InAl3N4 [Pm] by DFT (LDA) → electron effective mass 0.27 m_e
Mo2YLa5O12 [P1] by DFT-r2SCAN (remark: not the ground state) → electron effective mass 1.86 m_e
Sc4Ca3O9 [R-3] by r2SCAN+rVV10 → electron effective mass 0.95 m_e
SnRb2F2Cl4 [C2/m] by DFT-r2SCAN → electron effective mass 0.73 m_e
Bi2CaO6 [P-31m] by DFT-r2SCAN → electron effective mass 0.37 m_e
BiLu2SbO6 [R3] by GAM → electron effective mass 0.64 m_e
Sc2SnSiO7 [Cm] by DFT-r2SCAN → electron effective mass 0.63 m_e
AlYO2S [P4mm] by LMBJ → electron effective mass 0.57 m_e
Cd2Zn5Se7 [R3m] by DFT-r2SCAN → electron effective mass 0.12 m_e
SnInAlSrO6 [R3] by r2SCAN+D3(BJ) → electron effective mass 0.37 m_e
AlBaNaH6 [F-43m] by rSCAN → electron effective mass 0.41 m_e
HgCd5Se2Te4 [C2] by DFT-r2SCAN → electron effective mass 0.07 m_e
ZnSrC2O6 [R-3] by BLYP → electron effective mass 0.97 m_e
SbAlSe3 [R3m] by TASK → electron effective mass 0.35 m_e
Ga4AlSb5 [I-4] by DFT-PBEsol → electron effective mass 0.02 m_e
Ca2PbSe3 [P-3m1] by DFT-r2SCAN → electron effective mass 0.27 m_e